Simulation summary

DFT (r2SCAN) run on US2O9 [P-1] finished: average volume of uranium atoms by Bader partitioning = 14.9 Å^3, average volume of sulfur atoms by Bader partitioning = 3.7 Å^3, average volume of oxygen atoms by Bader partitioning = 16.2 Å^3
DFT (r2SCAN) run on BaIn11Ga [C2/m] finished: average volume of barium atoms by Bader partitioning = 30.5 Å^3, average volume of indium atoms by Bader partitioning = 27.8 Å^3, average volume of gallium atoms by Bader partitioning = 21.7 Å^3